rutile tin dioxide (P4<sub>2</sub>/mnm, tetragonal), S atom occupying an O lattice site, M<sub>tot</sub> = 0 μ_B at q = +6, M<sub>tot</sub> = 1 μ_B at q = +5, metastable state at q = +5
functional: HISS
remark: it has rearranged away from the named sites; one charge is never the lowest (negative U); the same atoms are lower as another defect; an unsure charge correction; from an extrapolated curve; such values missed their lab check
lattice relaxation energy in charge state +5, starting from the relaxed structure of charge state +6: 2.93 eV

adsorbate-free cubic-phase TaN(100) with structural distortion, C atom (bonded to 3 H and N; one of 6 alike) of intact adsorbed SiH(NMe2)3, coverage = 0.65/nm2
functional: r²SCAN on r²SCAN+rVV10 geometries
remark: the thin slab distorts; the surface is metastable, as it has a lower form; the hole is probably overscreened in this small cell; a charge-transfer final state, so the main line may lie higher
net Bader charge of the core-ionized carbon atom, core-hole charge included: -0.78 e
Bader electron gain ΔN of the adsorbate in response to core ionization (overestimates the transferred charge): 0.68

SH-decorated Si dangling bond with three Si back-bonds near the HfO<sub>2</sub>/Si(001) interface, distance from interface 2 0.7 Å, within Si, underside (001) face adjoining HfO<sub>2</sub>
functional: HSE06
remark: one site in one model; the passivant also bonds to other atoms; its depth differs with its charge
total spin moment in charge state 0: 0.00 Bohr magnetons

non-crystalline In–Ga–Zn oxide with [In]:[Ga]:[Zn] = 10:1:1, Ga atom (with a share of the trapped electrons; neighbours O at 1.84, 1.86 and 1.94 Å; nearest metal In at 2.76 Å; 1.69 Å from the defect) at an O vacancy (charge 0; the missing O was bonded to 2 In, 1 Ga and 1 Zn; nearest metals In at 1.4 Å, Ga at 1.7 Å, In at 2.5 Å, Zn at 2.6 Å and In at 3.5 Å)
functional: r²SCAN ΔSCF
remark: not checked against measurements; a learned potential made the glass
Ga 2p core-level shift (CLS) from the mean Ga binding energy in the pristine film: -0.61 eV

gaseous AgBr, name: silver monobromide
functional: ωB97M-V//ωB97X-D3(BJ)
adiabatic electron affinity: 1.44 eV

c-silicon, complex formed by substitutional Pt and substitutional Sn, charge -1, spin 1/2, about C1 symmetry, nucleus: Si with 4 Si at 2.36 to 2.37 Å, 3.83 Å from the atom with the most spin, mean of 2 alike
functional: HSE06
remark: sensitive to the k-mesh
Voronoi spin population of the atom: 0.036 electrons
s-orbital spin population in the atom's PAW sphere: 0.004 electrons
PAW-sphere p spin population of the atom: 0.009 electrons
d-orbital spin population in the atom's PAW sphere: 0.003 electrons

ordered Hf<sub>0.5</sub>Zr<sub>0.5</sub>O<sub>2</sub> (Pc, monoclinic), complex formed by a W atom occupying a Hf lattice site and a H interstitial, M<sub>tot</sub> = 2 μ_B at q = +1, M<sub>tot</sub> = 1 μ_B at q = 0, metastable state at q = 0
functional: DD-r²SCAN
remark: a lower electronic state was found
total mass-weighted distortion ΔQ (+1/0): 3.82 amu^½ Å
maximum atomic displacement between charge states +1 and 0: 0.24 Å

hydroxylated α-Al<sub>2</sub>O<sub>3</sub> substrate, (0001) face, bridging OH site density 15.3 nm⁻², reaction O-H* + FeCp2 → O-Fe(C5H5)* + CpH (first ligand exchange), in-plane supercell area 1.37 nm²
functional: ωB97M-V//r²SCAN+rVV10
remark: r2SCAN+rVV10 missed its lab check on barriers; a spin crossing wasn't calculated; its electronic state is in doubt
activation barrier relative to the adsorbed state: 3.34 eV
saddle-point energy relative to the separated reactants: 2.52 eV
reverse reaction barrier relative to the adsorbed product state: 1.67 eV
maximum uphill energy along the full pathway through desorption, from any state to any later one: 3.34 eV

Al(C<sub>2</sub>H<sub>5</sub>)<sub>3</sub> coadsorbed with a pre-existing acetylacetonate adlayer (2.4 acac per nm²) on an Al/Ni-terminated NiAl(110) slab, 1.64 nm² cell, acac: acetylacetonate
functional: rev-vdW-DF2
remark: this method missed its lab check on clean surfaces
E<sub>ads</sub> (negative if bound): -0.70 eV

alpha-quartz silica, complex formed by a Hf atom occupying a Si lattice site and a Sn atom occupying a Si lattice site, charge -1, spin 1/2, about C1 symmetry, nucleus: O with 2 Si at 1.61 to 1.62 Å, 3.14 Å from the atom with the most spin
functional: DD-PBE0 on HSE06 geometries
remark: a lower, rearranged state exists
a<sub>iso</sub>(¹⁷O): -41.7 MHz
¹⁷O anisotropic hfi parameter (A∥ − a)/2: -4.16 MHz
¹⁷O C<sub>Q</sub>: -5.80 MHz
Voronoi spin population of the atom: 0.066 electrons

hydroxylated monoclinic HfO2(-111), with 2.3 terminal OH and 2.3 bridging OH per nm², Ti atom (bonded to 4 I, and to O of the surface) of intact adsorbed TiI4, coverage 0.76 per nm²
functional: HSE06 ΔSCF on r²SCAN+rVV10 geometries
remark: its lab check passed, but had no case like this; its calibration, in a metal, may not carry over; a bond of the surface opens; less sure, as electrons probably drifted into a level that the hole pulls down; less sure for a transition metal in a compound
BE(Ti 2p3/2) relative to E<sub>vac</sub> of the surface prior to adsorption (single-line experimental calibration): 462.25 eV

gaseous InMe2(NEt2), name: (diethylamido)dimethylindium
functional: G0W0@ωB97X-D3(BJ)//ωB97X-D3(BJ)
remark: not checked against measurements
ionization energy of occupied level 14, counted from the highest, degenerate levels grouped: 21.5 eV
ionization energy of occupied level 15, counted from the highest, degenerate levels grouped: 21.5 eV
ionization energy of occupied level 16, counted from the highest, degenerate levels grouped: 22.3 eV
ionization energy of occupied level 17, counted from the highest, degenerate levels grouped: 23.6 eV
ionization energy of occupied level 18, counted from the highest, degenerate levels grouped: 23.8 eV
ionization energy of occupied level 19, counted from the highest, degenerate levels grouped: 24.0 eV

Al(111) surface, no adsorbates or surface termination groups, reaction F* + H* → HF (ligand's removal by adsorbed hydrogen; following HF → F* + H*), in-plane supercell area 1.10 nm²
functional: transition-state theory on RPBE//r²SCAN+rVV10
remark: not checked against measurements
log10(k/s⁻¹) at 100 °C: -3.2
log10(k/s⁻¹) at 200 °C: 0.2
log10(k/s⁻¹) at 300 °C: 2.5
log10(k/s⁻¹) at 400 °C: 4.0

a single S adatom on Mo(211)
functional: transition-state theory on RPBE
remark: the same calculation in r2SCAN+rVV10 missed its lab check on barriers; the prefactor is assumed, and may be tenfold off
rate constant k<sub>hop</sub>(25 °C) per path, second easiest direction: 5.3e+06 s⁻¹
rate constant k<sub>hop</sub>(100 °C) per path, second easiest direction: 1.1e+08 s⁻¹
rate constant k<sub>hop</sub>(250 °C) per path, second easiest direction: 3.8e+09 s⁻¹
rate constant k<sub>hop</sub>(400 °C) per path, second easiest direction: 2.9e+10 s⁻¹

ordered GeSe<sub>0.25</sub>S<sub>0.75</sub> (P-1, triclinic), P interstitial, alloy with ordered site occupancies
functional: r²SCAN+rVV10
net atomic charge of P from Bader analysis, defect charge state +3: 0.66 e
net atomic charge of P from Bader analysis, defect charge state +1: -0.03 e
net atomic charge of P from Bader analysis, defect charge state -1: -0.08 e

amorphous indium-zinc oxide (1:2 In:Zn), 11 non-hydroxyl O atoms (those within 4 Å of the defect) at interstitial H (charge +1; as a hydroxyl; nearest metals Zn at 2.3 Å, In at 2.5 Å, In at 2.6 Å, In at 2.8 Å and In at 2.9 Å)
functional: r2SCAN
remark: not checked against measurements; a learned potential made the glass; without the cell's charged background, about 0.2 eV higher per unit of positive charge
average initial-state O 1s BE shift vs. the same atoms in the defect-free cell: 0.06 eV

diamond (carbon), complex formed by substitutional Be and substitutional Mg, charge 0, spin 1, about C3v symmetry, nucleus: C with 4 C at 1.53 to 1.54 Å, 2.39 Å from the atom with the most spin, mean of 6 alike
functional: HSE06
isotropic ¹³C hyperfine coupling constant: 11.8 MHz
axial component b of the carbon-13 hyperfine tensor (A∥ = a + 2b): 2.34 MHz
Voronoi spin population of the atom: 0.033 electrons
s-orbital spin population in the atom's PAW sphere: 0.004 electrons
PAW-sphere p spin population of the atom: 0.022 electrons

dimolybdenum carbide (Pbcn, orthorhombic), La atom occupying a Mo lattice site
functional: optB86b-vdW on r²SCAN geometries
remark: not checked against measurements
heat of solution of lanthanum (references: bulk La and bulk Mo): 3.08 eV

sphalerite-type AlN with Mg and V occupying 8.33% and 4.17% of the cation sublattice, respectively, fully relaxed, single Al<sub>42</sub>Mg<sub>4</sub>V<sub>2</sub>N<sub>48</sub> SQS
functional: r²SCAN+rVV10
remark: not checked against measurements
a-axis length: 4.397 Å

cleavage of the Si–Si bond in the Si cluster model SiF<sub>3</sub>-SiH<sub>2</sub>F by aqueous OH⁻, explicit solvation by 3 further H2O, 1 mol dm⁻³ etchant, by an associative mechanism
functional: r²SCAN-D4/SMD//B3LYP-D4
remark: this method missed its lab check
maximum Gibbs energy rise from the reactants or any minimum to a later transition state at 25 °C: 76.9 kJ/mol
lg(k/s⁻¹) per bond from Eyring theory at 25 °C and c(etchant) = 1 mol/L: -0.7

the second transition state in the aqueous cleavage of the Si-O bond of Si(CH3)2-O in the ring Si(CH3)2O(SiH2O) (a cluster model of a low-k organosilicate) by HF with H3O⁺, 3 further explicit waters, etchant at 1 mol/L, its parts already together, associative path; at this point: H transfer
functional: B3LYP-D4/C-PCM
Si(central)–O(leaving) bond length: 1.822 Å
magnitude of the imaginary wavenumber: 467 cm-1

Ta(110) surface, no adsorbates or surface termination groups, reaction AlCl3 → AlCl2* + Cl* (dissociative adsorption), in-plane supercell area 1.23 nm²
functional: r²SCAN+rVV10
remark: not checked against measurements; other bonds change too
reaction energy with the separated reactants as the zero of energy, to the product: -4.54 eV

β-Si3N4(0001) with 6.0 NH2 and 6.0 NH per nm², band of the C-C stretch of CH bonded to two C and Hf (mixed with the bend of CH bonded to two C and Hf; C-C stretch of CH3 bonded to C; the highest in wavenumber of 3 such; one mode per cell) at the reacting site after the step N-H* + Hf(MeCp)2Me(OMe) → N-Hf(MeCp)2(OMe)* + CH4, 1.5 nm² cell
functional: PBEsol
remark: not checked against measurements; the product may have lower forms
surface-normal component of the infrared intensity per cell: 3.5 km/mol

titanium silicon carbide (P6<sub>3</sub>/mmc, hexagonal), Zn<sub>i</sub> migration
functional: r2SCAN
Q<sub>Bader</sub>(Zn), lowest-energy state: -0.67 e
magnetic moment of Zn in the lowest-energy state: 0 Bohr magnetons
defect-induced volume change upon relaxation, lowest-energy state: 11.6 Å3
shortest Zn-Si distance in the lowest-energy state: 2.30 Å
shortest Zn-Ti distance in the lowest-energy state: 2.71 Å